Crystal, Space group, Functional, Calculated Eg [eV]
CuAuK₂Te₂, #12, B3LYP, 2.59
SnCu₁₄Mn, #123, optB88-vdW, 0.00